DFT results

Task: estimate the DFT-PBEsol result for a (001) film of MnSe (roughly 8 Å in thickness, outermost Mn sites occupied by Zn).
Answer: near-Fermi-level density of states (DOS, window half-width ≈ 0.2 eV) 0.372 states/eV per atom, spin polarization ratio near the Fermi energy 35.23 % and maximum spin magnetic moment on a single atom 3.993 Bohr magnetons

Q: What does DFT-PBEsol give for the (11-20) surface of HfZr in P-6m2 (7.9 Å film) (remark: doubtful)?
A: The near-Fermi-level density of states (DOS, window half-width ≈ 0.2 eV) is 0.934 states/eV per atom.

Task: estimate the DFT (LDA) result for the (110) surface of L10 NiCu in P4/mmm (14.0 Å film) (remark: doubtful).
Answer: near-Fermi-level density of states (DOS, window half-width ≈ 0.2 eV) 1.316 states/eV per atom

Task: estimate the DFT-PBEsol result for the rhombohedral MgZr(11-20) surface in R-3m (film thickness 6.1 Å).
Answer: near-Fermi-level density of states (DOS, window half-width ≈ 0.2 eV) 1.163 states/eV per atom

Task: estimate the LDA (VWN) result for the (110) surface of RuCoAl2 in P4/mmm (4.1 Å film).
Answer: near-Fermi-level density of states (DOS, window half-width ≈ 0.2 eV) 1.510 states/eV per atom

Q: What does AM05 give for the (100) surface of PtPdSi2 in Pmn21 (3.5 Å film)?
A: The near-Fermi-level density of states (DOS, window half-width ≈ 0.2 eV) is 0.634 states/eV per atom.

Q: What does DFT-PBE give for the rhombohedral Bi(11-20) surface in R-3m (film thickness 11.4 Å) (remark: doubtful)?
A: The near-Fermi-level density of states (DOS, window half-width ≈ 0.2 eV) is 0.129 states/eV per atom.

Task: estimate the DFT-PBEsol result for the monoclinic VCo2NiSi2(010) surface in P2_1/m (film thickness 3.5 Å).
Answer: near-Fermi-level density of states (DOS, window half-width ≈ 0.2 eV) 0.881 states/eV per atom